Computed values

According to r2SCAN+rVV10, K6Bi2O (Amm2) has a bulk elastic modulus of 14 GPa.